Crystal & Symmetry & Case & Method & Remark & Result \\
\hline
Al4FeTi3 & P4/mmm & constrained to the Mn3FeAl4 lattice & LDA (VWN) & - & N(E) within ~0.2 eV of EF 0.853 states/eV per atom \\
CuIr2Pt & P4/mmm & - & OFR2 & doubtful & N(E) within ~0.2 eV of EF 1.217 states/eV per atom; Fermi-surface average of vF 3.528 10⁵ m/s \\
Ta2Ni & P4/nmm & - & vdW-DF-cx & - & N(E) within ~0.2 eV of EF 0.911 states/eV per atom \\
InCuRh2B & P4/mmm & - & r2SCAN+rVV10 & - & N(E) within ~0.2 eV of EF 0.242 states/eV per atom \\
MoCu3 & Pmm2 & - & vdW-DF-cx & - & N(E) within ~0.2 eV of EF 0.632 states/eV per atom; Fermi-surface average of vF 3.104 10⁵ m/s \\
PtTiZr & Imma & - & vdW-DF2 & - & N(E) within ~0.2 eV of EF 1.081 states/eV per atom \\
AlHf4SiC2 & P-6m2 & - & PBEsol & - & N(E) within ~0.2 eV of EF 0.368 states/eV per atom; Hill-averaged shear modulus GH 112.2 GPa; E_VRH 271.4 GPa; elastic stiffness coefficient c11 296.5 GPa; elastic stiffness coefficient c12 72.34 GPa; elastic stiffness coefficient c13 95.67 GPa \\
W3V2TaC3 & P3m1 & constrained to the TaNb2W3C3 lattice & PBEsol & - & N(E) within ~0.2 eV of EF 0.439 states/eV per atom \\
Zr3TaC4 & Pm-3m & constrained to the TaTi3C4 lattice & LDA & - & N(E) within ~0.2 eV of EF 0.216 states/eV per atom \\
ZnPd2V & P4/mmm & constrained to the VNi2Zn lattice & SCAN & - & N(E) within ~0.2 eV of EF 0.418 states/eV per atom; Fermi-surface average of vF 5.334 10⁵ m/s \\
CuGeAs2 & I-42d & - & HISS & - & N(E) within ~0.2 eV of EF 0.400 states/eV per atom \\
PtSnS2Te2 & P3m1 & biaxially strained by +2% in the (0001) plane & HSE06+D3(BJ) & - & N(E) within ~0.2 eV of EF 0.162 states/eV per atom \\
AlIn2Hf & I-4m2 & - & r2SCAN & - & N(E) within ~0.2 eV of EF 0.310 states/eV per atom; Fermi-surface average of vF 7.204 10⁵ m/s \\
CuIrSc2 & Fm-3m & biaxially strained by +2.4% in the (110) plane & MGGAC & - & N(E) within ~0.2 eV of EF 0.539 states/eV per atom; Fermi-surface average of vF 4.872 10⁵ m/s \\
Mg3Zr2 & R-3m & +2% biaxial strain in the (0001) plane & r2SCAN & - & N(E) within ~0.2 eV of EF 0.583 states/eV per atom; E(ε) − E(0) 7.275 meV atom⁻¹; average in-plane normal stress (+ tensile, − compressive) 2.540 GPa \\
Sc4RhPd3 & P4/mmm & - & PBEsol+SOC & doubtful & N(E) within ~0.2 eV of EF 0.606 states/eV per atom \\